- bare (100) face of TiN, reaction MoOCl4 → MoOCl3* + Cl* at a full inhibitor layer of 3-hexyne (bound by hexyne → C6H9* + ½ H2; 2.8 per nm²), less one molecule per cell,, 1.78 nm² periodic slab, gas held at 10 Pa: transition-state theory on optB88-vdW//r2SCAN+rVV10 (remark: not checked against measurements; its electronic state is in doubt; the product can fall back, so it assumes a further step that takes 1 s; with estimated vibrations) log10 of the net rate per site in s⁻¹ at 250 °C, ignoring competing reactions -3.3, log10 of the net rate per site in s⁻¹ at 400 °C, ignoring competing reactions -2.5, log10 of the net rate per site in s⁻¹ at 550 °C, ignoring competing reactions -1.9
- clean (110) facet of W, reaction [C2H5O]* + MoF6 → F* + [C2H5O]MoF5* at a full inhibitor layer of ethanol (bound by EtOH → C2H5O* + ½ H2; 6.7 per nm²), less one molecule per cell,, 1.48 nm² periodic slab, gas held at 10 Pa: transition-state theory on r2SCAN+rVV10 (remark: not checked against measurements; each molecule is taken to wait as the bound ion; from a constrained structure, not a true saddle; other bonds change too; the adsorbed precursor is ionized, so this holds only at about one per cell; the reference layer relaxed to a lower form; the top is only an upper limit; the top may be a constrained point on the way into the layer; with estimated vibrations) log10 of the net rate per site in s⁻¹ at 250 °C, ignoring competing reactions 4.1, log10 of the net rate per site in s⁻¹ at 400 °C, ignoring competing reactions 4.1, log10 of the net rate per site in s⁻¹ at 550 °C, ignoring competing reactions 4.1
- amorphous HfO<sub>2</sub> with 6.7 OH per 100 Å² of surface, reaction O-H* + Hf(OiPr)4 → O-Hf(OiPr)3* + iPrOH (Hf(OiPr)4 = tetraisopropoxohafnium) at a full inhibitor layer of bis(dimethylamino)dimethylsilane (bound by SiMe2(NMe2)2 + H* → SiC4H12N* + C2H7N; 1.7 per nm²), less one molecule per cell,, 1.19 nm² periodic slab, gas held at 10 Pa: transition-state theory on rev-vdW-DF2//r2SCAN+rVV10 (remark: not checked against measurements; crowded by its periodic images; one patch of a glass that a learned potential made; with estimated vibrations) log10 of the net rate per site in s⁻¹ at 150 °C, ignoring competing reactions 4.1, log10 of the net rate per site in s⁻¹ at 250 °C, ignoring competing reactions 3.9, log10 of the net rate per site in s⁻¹ at 350 °C, ignoring competing reactions 2.6
- amorphous SiO<sub>2</sub> with 4.1 OH per 100 Å² of surface, reaction C8H18O3P* + H2 → OctPO3H2 + H* at a full inhibitor layer of octylphosphonic acid (bound by OctPO3H2 + OH* → PC8H18O3* + H2O; 4.1 per nm²), 1.45 nm² periodic slab, gas held at 10 Pa: transition-state theory on rev-vdW-DF2//r2SCAN+rVV10 (remark: r2SCAN+rVV10 missed its lab check on layers' densities and losses; one patch of a glass that a learned potential made; the loss may only thin the layer; the reference surface relaxed to a lower form; the slab has a lower form) log10 of the net rate per site in s⁻¹ at 150 °C, ignoring competing reactions -14.7, log10 of the net rate per site in s⁻¹ at 250 °C, ignoring competing reactions -11.3, log10 of the net rate per site in s⁻¹ at 350 °C, ignoring competing reactions -9.0, log10 of the net rate per site in s⁻¹ at 450 °C, ignoring competing reactions -7.3
- clean (0001) facet of Ru, reaction Hf(NMe2)4 → C8H23HfN4* + H* (by C-H scission; Hf(NMe2)4 = tetrakis(dimethylamido)hafnium) at a full inhibitor layer of butylsilane (bound by SiH3(nBu) → SiC4H10* + H2; 6.3 per nm²), 1.57 nm² periodic slab, gas held at 10 Pa: transition-state theory on r2SCAN+rVV10 (remark: not checked against measurements; a surface atom is drawn up, over an unknown barrier; from a constrained structure, not a true saddle; the final products' energy is unknown; the inhibitors move aside, over an unknown barrier; the reference layer relaxed to a lower form; with estimated vibrations) log10 of the net rate per site in s⁻¹ at 150 °C, ignoring competing reactions -84.4, log10 of the net rate per site in s⁻¹ at 250 °C, ignoring competing reactions -69.6, log10 of the net rate per site in s⁻¹ at 350 °C, ignoring competing reactions -59.4
- bare Cu(111), reaction C6H5S* + H2O → PhSH + OH* at a full inhibitor layer of benzenethiol (bound by PhSH → C6H5S* + ½ H2; 5.4 per nm²), 1.48 nm² cell, gas at 10 Pa: transition-state theory on optB88-vdW//r2SCAN+rVV10 (remark: r2SCAN+rVV10 missed its lab check on layers' densities and losses; includes a rearrangement of the surface; the loss may only thin the layer) log10 of the net rate per site in s⁻¹ at 150 °C, ignoring competing reactions -5.9, log10 of the net rate per site in s⁻¹ at 250 °C, ignoring competing reactions -4.5, log10 of the net rate per site in s⁻¹ at 350 °C, ignoring competing reactions -3.5, log10 of the net rate per site in s⁻¹ at 450 °C, ignoring competing reactions -2.8